Au substituting for Ag in Sr2PtAgAs2 in P-6m2 (1 in 4) was studied in PBEsol (remark: doubtful), where its density of states within about 0.4 eV of the Fermi energy equals 0.326 states/eV per atom.